DFT results

1. AgAl5Cu2NiRu (No. 8): MS-PBEl (remark: doubtful: it includes the strain energy of another functional's geometry) E_mix (ref. NiAg2Cu2Al5 and NiRu2Cu2Al5, both Cm) -4.780 meV atom⁻¹